Cu7Zn2 [P-62m], (10-10) surface, 6.0 Å film / PBEsol / average DOS within approximately ±0.2 eV of the Fermi level: 0.331 states/eV per atom
intermetallic Mg2Pd8Zn [Cmmm] / PBEsol / average DOS within approximately ±0.4 eV of the Fermi level: 0.741 states/eV per atom
intermetallic AgAuCuSn [P21/m], (001) facet, 10.4 Å film / r2SCAN+SOC / calculated bandgap: 0.0 eV
ordered Sc0.625Al0.375N [R-3m] / MACE-MPA-0 (machine-learned potential) / G_H: 142.5 GPa / modulus of elasticity (Hill average): 350.8 GPa / elastic stiffness c11: 427.7 GPa / elastic stiffness c12: 135.4 GPa / elastic stiffness c13: 85.75 GPa / elastic stiffness c33: 485.5 GPa
CdSnS2 [P4/mmm], neutral Sn vacancy, 32-atom cell, from the pure elements / HSE06+D3(BJ) (remark: doubtful: it includes the strain energy of another functional's geometry) / defect formation enthalpy ΔH_f: 0.8 eV
hafnium tantalum aluminum carbide HfTa2AlC2 [P63/mmc], point defect Ge_C, 1 in 16 / PBEsol / substitution energy E_sub: 4.3 eV
GeSeTe [P3m1], 2D slab, 2 layers / r2SCAN+rVV10 (remark: doubtful) / work function Φ: 5.3 eV
ordered Zr0.5Ti0.5SeTe [Pm] / r2SCAN+D3(BJ) / average spacing between adjacent layers: 6.481 Å